{"compound": "beta-PtO2(100)", "system": "8.9 Å film", "method": "PBEsol", "surface energy [J/m²]": 1.72}
{"compound": "Ti2AgAl3(11-20)", "space_group": "P3m1", "system": "7.3 Å film", "method": "r2SCAN", "surface energy [J/m²]": 1.42}
{"compound": "MgSc2Pd4Sn(11-20)", "space_group": "R-3m", "system": "4.6 Å film", "method": "HISS", "remark": "doubtful: it includes the strain energy of another functional's geometry", "surface energy [J/m²]": 1.23}
{"compound": "TaCo2B4(001)", "space_group": "Immm", "system": "18.5 Å film", "method": "HSE06", "remark": "doubtful: it includes the strain energy of another functional's geometry", "surface energy [J/m²]": 3.07}
{"compound": "MnNi5", "space_group": "P-62m", "system": "(10-10) surface, 3.7 Å film", "method": "PET-OMat-S (machine-learned potential)", "surface energy [J/m²]": 2.44}
{"compound": "Cs2NbCl4I2(100)", "space_group": "I4/mmm", "system": "7.7 Å film", "method": "PBEsol", "surface energy [J/m²]": 0.08}
{"compound": "V3C2(0001)", "space_group": "R-3c", "system": "6.8 Å film", "method": "PET-OMat-S (machine-learned potential)", "surface energy [J/m²]": 3.14}
{"compound": "Ba2IrPdIn4(010)", "space_group": "Amm2", "system": "9.0 Å film", "method": "PBEsol", "surface energy [J/m²]": 0.91}
{"compound": "Y5CuGa4(101)", "space_group": "P4/mmm", "system": "3.4 Å film", "method": "r²SCAN+SOC", "remark": "doubtful: it includes the strain energy of another functional's geometry", "surface energy [J/m²]": 1.34}
{"compound": "Pt5Ge2(110)", "space_group": "C2/c", "system": "9.9 Å film", "method": "HSE06", "remark": "doubtful: it includes the strain energy of another functional's geometry", "surface energy [J/m²]": 1.71}
{"compound": "SrNiCu2Ga4(10-10)", "space_group": "R-3m", "system": "5.9 Å film", "method": "HSE06", "remark": "doubtful: it includes the strain energy of another functional's geometry", "surface energy [J/m²]": 1.08}
{"compound": "tetragonal CsAgCl2(100)", "system": "5.0 Å film", "method": "HSE06", "surface energy [J/m²]": 0.14}
{"compound": "Ta6W5Ru(001)", "space_group": "Immm", "system": "20.3 Å film", "method": "MACE-MPA-0 (machine-learned potential)", "surface energy [J/m²]": 2.99}
{"compound": "AuCu3In(100)", "space_group": "Imma", "system": "8.2 Å film", "method": "PBEsol", "surface energy [J/m²]": 1.34}
{"compound": "Ru3Ir3Co(11-20)", "space_group": "R3m", "system": "4.0 Å film", "method": "PET-OMat-S (machine-learned potential)", "surface energy [J/m²]": 2.76}
{"compound": "RuIr3", "space_group": "Pm-3m", "system": "(111) surface, 8.8 Å film", "method": "r²SCAN+SOC", "surface energy [J/m²]": 2.55}
{"compound": "ScTiSi(001)", "space_group": "P4/nmm", "system": "21.5 Å film", "method": "r2SCAN", "surface energy [J/m²]": 1.06}
{"compound": "Hf2Zr2Nb3N7", "space_group": "C2/m", "system": "(001) surface, 14.0 Å film", "method": "PBEsol", "surface energy [J/m²]": 2.28}
{"compound": "BaO6Br2(110)", "space_group": "C2/c", "system": "12.3 Å film", "method": "optPBE-vdW", "remark": "doubtful: it includes the strain energy of another functional's geometry", "surface energy [J/m²]": 0.39}
{"compound": "HfCoAl(10-10)", "space_group": "P-62m", "system": "5.9 Å film", "method": "PET-OMat-S (machine-learned potential)", "surface energy [J/m²]": 2.03}
{"compound": "Ti3CN2(001)", "space_group": "P4/nmm", "system": "12.7 Å film", "method": "r2SCAN", "surface energy [J/m²]": 1.84}
{"compound": "Pd5Sn(10-10)", "space_group": "R32", "system": "8.3 Å film", "method": "HSE12s", "remark": "doubtful: it includes the strain energy of another functional's geometry", "surface energy [J/m²]": 1.44}
{"compound": "CuI2Br(010)", "space_group": "P21/m", "system": "11.9 Å film", "method": "r²SCAN+D3(BJ)-ATM", "surface energy [J/m²]": 0.43}
{"compound": "HfZr5In6(001)", "space_group": "Immm", "system": "13.2 Å film", "method": "HSE06", "remark": "doubtful: it includes the strain energy of another functional's geometry", "surface energy [J/m²]": 1.35}